r2SCAN predicts that a Zn atom (bonded to 4 O; 2.33 Å from the defect) at an O vacancy holding two H (charge +2; as one H on metal and a hydroxyl; the missing O was bonded to 4 Zn; nearest metals Zn at 1.9 Å, Zn at 1.9 Å, Zn at 2.3 Å, Zn at 2.9 Å and Zn at 3.1 Å) in amorphous Ga-Zn oxide (Ga:Zn = 1:5) (remark: such values missed their lab check; a learned potential made the glass) has a C_Q(⁶⁷Zn) of 24.8 MHz and an asymmetry η<sub>Q</sub> of the quadrupole coupling tensor of 0.33.

CCSD(T)//ωB97X-D3(BJ) gives the gas-phase conversion of BBr3 to BBr2NHN(CH3)2 via protonolysis by (CH3)2NNH2 with release of HBr (remark: the same calculation in ωB97M-V missed its lab check on activation energies; its basis overbinds saddles with such heavy atoms, so the barrier is probably too low) a singlet TS enthalpy relative to isolated reactants (T = 298 K) of -7.7 kJ/mol.

transition-state theory on RPBE with r2SCAN+rVV10's prefactor predicts that a single Ti adatom on Mo(211) (remark: the same calculation in r2SCAN+rVV10 missed its lab check on barriers) has a rate constant k<sub>hop</sub>(25 °C) per path, second easiest direction of 1.5e-22 s⁻¹, a rate constant k<sub>hop</sub>(100 °C) per path, second easiest direction of 1.3e-15 s⁻¹, a rate constant k<sub>hop</sub>(250 °C) per path, second easiest direction of 1.1e-07 s⁻¹ and a rate constant k<sub>hop</sub>(400 °C) per path, second easiest direction of 0.0027 s⁻¹.

binary-encounter-Bethe (BEB) theory on G0W0 levels//ωB97X-D3(BJ) predicts that gaseous ZrMe3 (name: trimethylzirconium) (remark: not checked against measurements) has an electron collisional ionisation rate coefficient in a Maxwellian plasma with kT_e = 2 eV of 1.2e-15 m³/s, an electron collisional ionisation rate coefficient in a Maxwellian plasma with kT_e = 3 eV of 6.7e-15 m³/s, an electron collisional ionisation rate coefficient in a Maxwellian plasma with kT_e = 5 eV of 3.3e-14 m³/s and an electron collisional ionisation rate coefficient in a Maxwellian plasma with kT_e = 10 eV of 1.4e-13 m³/s.

r2SCAN ΔSCF on r2SCAN+rVV10 geometries gives a Ru atom (bonded to 8 C) of intact adsorbed RuCpEt(CO)2 on hydroxylated monoclinic HfO2(-111), with 2.3 terminal OH and 2.3 bridging OH per nm² (coverage 0.76 per nm²) (remark: its lab check passed, but had no case like this; its calibration, in a metal, may not carry over; less sure for a transition metal in a compound) a Ru 3d5/2 binding energy (referenced to the vacuum level of the adsorbate-free surface, calibrated to one measured line) of 287.28 eV.

HSE06 predicts that the Cd-Si pair (Cd<sub>Ga</sub>–Si<sub>Ga</sub>) in GaN (gallium nitride) (charge +1, spin 1/2, about C1 symmetry, nucleus: Cd with 4 N at 2.13 to 2.27 Å, part of the defect, 2.27 Å from the atom with the most spin) has a spin density integrated over the atom's Voronoi cell of 0.042 electrons, a s-orbital spin population in the atom's PAW sphere of -0.017 electrons, a p contribution to the site's PAW-sphere spin magnetisation of 0.024 electrons, a d contribution to the site's PAW-sphere spin magnetisation of 0.041 electrons and a f-orbital spin population in the atom's PAW sphere of 0.003 electrons.

rev-vdW-DF2 gives Al(CH<sub>3</sub>)<sub>2</sub>Cl adsorbed on Al-terminated Al<sub>3</sub>Ta(110) with 17.2 × 10¹⁴ atoms/cm² of predeposited Al (1.4 nm² surface supercell) a shortest Al-Al bond length at the adsorbate/surface interface of 2.71 Å, a shortest Cl–Al bond length between adsorbate and surface of 2.39 Å, an Al–C bond length in the adsorbate of 1.97 Å and an Al–Cl bond length in the adsorbate of 2.34 Å.

r2SCAN+rVV10 gives one He atom in La<sub>2</sub>O<sub>3</sub> with an amorphous structure (static geometry at the minimum-energy site of one simulation cell, centre 2.62 Å from the closest atom of the guest-free glass, closest contact He···O = 2.68 Å) (remark: a learned potential made the glass) a maximum guest harmonic frequency in the frozen-host approximation of 300 cm-1, an ω<sub>harm</sub> of the guest (2nd highest mode, fixed host) of 270 cm-1 and a harmonic vibrational frequency of the guest's 3rd highest mode with the glass atoms frozen of 120 cm-1.

r2SCAN gives oxygen trapped by the vanadium vacancy in V<sub>2</sub>AlC (vanadium aluminum carbide) (P6<sub>3</sub>/mmc, hexagonal) (3 Al and 1 V around the oxygen atom) (remark: rough, from a coarse k-mesh) a trace of the relaxation volume tensor of 3.3 Å^3.

r2SCAN gives a Cd-for-In substitution in InP (indium phosphide) (charge state -1) (remark: such values missed their lab check, which had only other elements; one k-point can split like atoms by about 0.3 eV) an initial-state contribution to the P 2p XPS binding-energy shift from the pristine crystal, averaged over 4 atoms 2.5 Å from the defect centre of -0.52 eV and an initial-state contribution to the In 3d XPS binding-energy shift from the pristine crystal, averaged over 11 atoms 4.2 Å from the defect centre of -0.30 eV.

r2SCAN predicts that a Zr-for-Si substitution in Mo<sub>3</sub>Si (trimolybdenum silicide) (Pm-3n, cubic) has a q<sub>Bader</sub>(Zr) of 1.19 e, a Zr site moment, m(Zr) of 0 μB, a trace of the relaxation volume tensor of 10.9 Å^3 and a d<sub>min</sub>(Zr-Mo) of 2.81 Å.

DD-r2SCAN predicts that a Cl-for-N substitution in AlN (aluminum nitride) (total magnetization (μB): 0 for q = +2, 1 for q = +1) has a (+2/+1) thermodynamic transition level above the valence band edge of 5.18 eV and a (+2/+1) thermodynamic transition level below the conduction band edge of 1.47 eV.

LAK on r2SCAN geometries gives a Zn atom (neighbours O at 1.91, 1.98 and 2.05 Å; nearest metal In at 3.00 Å; 2.16 Å from the defect) at an O vacancy with one H 4.7 Å away (charge 0; as H on metal; the missing O was bonded to 1 In and 2 Zn; the metals nearest to the vacant site are In at 1.6 Å, Zn at 2.2 Å, Zn at 2.4 Å, Zn at 3.1 Å and Ga at 3.4 Å) in amorphous indium gallium zinc oxide with an atomic ratio of In:Ga:Zn = 1:1:2 (remark: not checked against measurements; a learned potential made the glass; it may ionize in a larger cell; the isotropic part lacks core polarization; this form is never the stable one in HSE06) an isotropic HFCC of ⁶⁷Zn of 83.0 MHz, a ⁶⁷Zn hyperfine principal value (smallest in magnitude) of 76.0 MHz, a ⁶⁷Zn hyperfine coupling A<sub>yy</sub> (intermediate-magnitude principal value) of 79.0 MHz and a largest-magnitude principal value of the ⁶⁷Zn hyperfine tensor of 94.0 MHz.

r2SCAN molecular dynamics predicts that one impact of a neutral 25 eV Ar atom on α-quartz SiO<sub>2</sub>(0001) with 9.7 geminal silanols per nm² plus 2.8 HCl per nm² (incident normal to the surface, aimed at a point 0.1 Å from the highest Si atom, on a line 1.83 Å from H 1.2 Å above the top and 1.46 Å from H 0.7 Å above the top, slab at 0 K, depths below the host's highest atom, with negative values above it) (remark: the total energy wasn't well conserved; one trajectory, not a mean) has a projectile KE after 1.2 fs of 25.01 eV, a projectile KE after 7.1 fs of 24.94 eV, a projectile KE after 13 fs of 24.66 eV, a projectile KE after 19 fs of 24.07 eV, a projectile KE after 25 fs of 23.32 eV and a projectile KE after 31.1 fs of 21.76 eV.

HSE06 predicts that an Au-for-Al substitution in ordered In<sub>0.75</sub>Al<sub>0.25</sub>As (P-43m, cubic) (alloy with ordered site occupancies) (remark: spin-orbit coupling matters here, and is left out; less sure for a partly filled d or f shell; a charge may not be stable) has a (-1/-2) thermodynamic transition level above the valence band edge of 0.79 eV and a (-1/-2) thermodynamic transition level below the conduction band edge of 0.25 eV.

r2SCAN+rVV10 predicts that a top Ni atom (originally bonded to 5 F) carrying 1 OCH3 (the surface has 1 F fewer) on (110)-oriented NiF<sub>2</sub> surface (surface unit cell of 1.20 nm²) has a Bader partial charge on the nickel atom of 1.43 e, a total Bader charge of the ligands of -0.56 e, a Δz of the Ni atom (positive outward) of 0.00 Å, a shortest bond length between the Ni atom and the surface of 1.95 Å and a no. of Ni-surface bonds left of 4.

HSE06-D3(BJ)//r2SCAN+rVV10 predicts that the reaction GeH2* → Ge* + H2(g) (elimination from an adsorbed fragment; the group's H leaves with one of its own H atoms) bridging the two atoms of one dimer (Ge and Ge) on Ge(001)-(2×1):H surface, apart from the reacting sites (surface cell area 2.56 nm²) (remark: not checked against measurements; the surface rearranged as it relaxed) has an overall reaction energy, products separated of 0.69 eV, a reaction energy with products still adsorbed of 0.63 eV and a product desorption energy of 0.06 eV.

RPBE on r2SCAN geometries predicts that interstitial Be in amorphous Ir<sub>45</sub>Ta<sub>55</sub> (optimized from starting points in the largest free-volume pockets, avg. over sites) (remark: not checked against measurements; a learned potential made the glass) has an E<sub>sol</sub> vs. bulk Be of -0.74 eV and an E<sub>sol</sub> at the saddle point of the easiest hop, referenced to bulk Be of 0.48 eV.

rev-vdW-DF2 predicts that the band of the O-H stretch of hydrogen-bonded OH bonded to three Al (the lower in wavenumber of 2 such; one mode per cell) at the reacting site after the step O-H* + HfCl4 → O-HfCl3* + HCl on (1-102)-oriented α-Al<sub>2</sub>O<sub>3</sub> with a hydroxylated surface (4.1 terminal and 4.1 bridging OH sites/nm²) (1.2 nm² supercell) (remark: such values missed their lab check in r2SCAN+rVV10; the product may have lower forms) has a harmonic frequency of 2518 cm-1.

r2SCAN predicts that in-plane O diffusion at the Rh(111)/TiN(111) coincidence interface (N-terminated TiN) (16:13 heterointerface supercell, azimuthal angle 13.9°, misfit strain of -0.4% and -0.4% accommodated in TiN) (remark: this method missed its lab check; an idealized interface; metastable, as the host can rebuild around the defect) has a relative energy of interstitial O, referenced to the most stable O state there of 0.65 eV.

HSE06 predicts that a W-for-Ga substitution in GaAs (gallium arsenide) (ground-state configuration in each charge state) (remark: the spin is unsure) has an algebraically smallest eigenvalue of P<sub>ij</sub>, the elastic dipole tensor, in the 0 charge state (positive if the crystal expands) of 0.9 eV, a median of the three elastic dipole tensor eigenvalues for the defect with charge 0 (positive when the crystal tends to expand) of 0.9 eV and a highest principal component of the elastic dipole tensor, P<sub>max</sub> (charge state 0, positive for expansion of the host) of 2.1 eV.

r2SCAN+rVV10 predicts that the reaction Si-C + HCl → Si-Cl + H-C of one molecule with one Si-C bond in hydrogenated amorphous silicon carbonitride (SiCN:H) with 21% H (modelled as Si46N32C26H28) (at one 1.92 Å bond picked as typical, with the attacked Si bonded to 1 H, 1 N and 2 C, and the leaving C to 4 Si at angles of 97°, 111° and 119° to the bond, in the product) (remark: the glass is a bond-switching model; the molecule splits at another bond first) has a separation between the Si under attack and the departing C of 3.18 Å, a distance of the molecule's chlorine atom from the attacked silicon atom of 2.01 Å, a distance between the attacking molecule's chlorine and the transferring hydrogen of 2.90 Å and a distance between the leaving C and the transferred H of 1.09 Å.

PBEsol (partly with r2SCAN force constants) + T-matrix and Boltzmann transport predicts that an Er-for-In substitution in cubic indium oxide (In(C2) site, q = +2, without phonon-carrier scattering) (remark: the same calculation in r2SCAN missed its lab check on dopants that give free carriers; the defect's scattering is probably a little low) has a k<sub>L</sub> (300 K, defect conc. 1e17 cm⁻³) of 12.8 W/mK, a 300 K lattice thermal conductivity at a defect density of 1E18 cm-3 of 12.8 W/mK, a phononic thermal conductivity at 300 K with 1 × 10¹⁹ defects per cubic centimetre of 12.4 W/mK, a 300 K lattice thermal conductivity at a defect density of 1E20 cm-3 of 10.4 W/mK and a phonon thermal conductivity at 300 K and a defect density of 1 × 10²¹ cm⁻³ of 5.93 W/mK.

r2SCAN predicts that the B-H pair (B<sub>C</sub>–H<sub>i</sub>) in C (carbon) (Fd-3m, cubic) (total magnetization (μB): 0 for q = 0, 1 for q = -1) (remark: the pair isn't bound at some charges; from an extrapolated curve; such values missed their lab check) has a relaxation energy in charge state -1, from the equilibrium geometry of charge state 0 of 2.90 eV.

RPBE predicts that a single Fe adatom at a B step (with a triangular microfacet) of Rh(111) has an adatom energy at the step bottom relative to the terrace of -0.651 eV.

r2SCAN on r2SCAN+rVV10 geometries predicts that a surface Ru atom (bonded to 9 Ru, and to Si of the adsorbate; 1.2 Å below the adsorbate-free surface's top heavy atom) beside reacted SiMeCl3 (split into CH3ClSi (on O and Ru) and 2 × Cl (on Ru)) on (2×2)-O/Ru(0001) (0.25 ML, hcp hollow) (surface coverage 0.99 nm⁻²) (remark: other products may be lower) has a ground-state Bader charge of Ru of -0.32 e and a Bader atomic charge q(Ru) in the core-hole final state, hole charge counted of -0.62 e.

HSE06 on r2SCAN geometries gives an O atom (bonded to 2 In and 2 Zn; 3.17 Å from the defect) at an O vacancy with one H 3.5 Å away (charge -1; as H on metal; the missing O was bonded to 1 In and 3 Zn; the metals nearest to the vacant site are Zn at 1.5 Å, Zn at 2.0 Å, Zn at 2.1 Å, In at 2.1 Å and In at 3.5 Å) in amorphous InZnO_x (In/Zn = 1/3) (remark: such values missed their lab check; a learned potential made the glass; it may ionize in a larger cell; metals trap two of the electrons, and in HSE06 such forms are almost never as stable as charge +1; the sign means little, as η is near 1) a ¹⁷O quadrupole coupling constant (C_Q) of 2.29 MHz.

LAK with a full core hole on r2SCAN geometries gives an O atom (neighbours Zn at 1.97 Å (which has 4 O), Zn at 2.00 Å (4 O), In at 2.16 Å (6 O), In at 2.41 Å (5 O)) in amorphous InZnO_x (In/Zn = 2/1) (quenched sample no. 5, free of defects, convolved with a 1 eV broadening function, energies calibrated on the observed peak of ZnO) (remark: not checked against measurements; a learned potential made the glass) an O K-edge absorption cross section at the 1st of 3 peaks of 0.80 Mb, an O K-edge XANES peak height (absolute cross section, 2nd of 3 peaks) of 0.96 Mb and an O K-edge XANES intensity at the top of peak 3 of 3 (as a cross section) of 0.34 Mb.

rev-vdW-DF2 predicts that Ir(CH2CHCH2)(CO)3 adsorbed on Ir(111) precovered with 3.1 CH2CHCH2 per nm² (1.61 nm² cell) (remark: this method missed its lab check on clean surfaces; a bond is so stretched that an adsorbate may be little more than its pieces; a ligand is bound by another atom than usual; an adsorbed state may be short-lived; it may split as it lands) has an adsorption energy relative to that on the clean surface (positive = destabilized) of 0.85 eV.

PBEsol predicts that mercury substituted into the Σ9 (221)[1-10] symmetric tilt grain boundary of fcc aluminum (0 K tensile test normal to the GB at fixed cross section, one Hg solute per 0.48 nm² of GB, bicrystal model with 80 sites, 5.6 Å smallest width and 14 Å GB spacing, elongation relative to the clean bicrystal, tension positive) (remark: not fully relaxed) has a normal traction at 20.25% strain of 5.9 GPa and a normal traction at 21% strain of 5.7 GPa.

CCSD(T)//ωB97X-D3(BJ) gives the protonolysis reaction RuOF<sub>4</sub>(g) + HI(g) → RuOF<sub>3</sub>I(g) + HF(g) (remark: the same calculation in ωB97M-V missed its lab check on activation energies; part of the path wasn't followed, so the barrier may be higher; its basis overbinds saddles with such heavy atoms, so the barrier is probably too low) a singlet TS enthalpy relative to isolated reactants (T = 298 K) of 32.3 kJ/mol.

r2SCAN predicts that Mo at the coincidence interface of Cu(111) with Ti-terminated TiN(111) (one solute atom per 0.66 nm², matched at 4:3 surface cells, rotated by 30°, TiN strained by -2.4% and -2.4%) (remark: not checked against measurements; an idealized interface, with no sites tried inside the TiN; the conductor would break within itself first) has a fracture-surface segregation energy of a solute from a substitutional site in bulk Cu to the TiN fracture surface, negative if bound of 0.04 eV.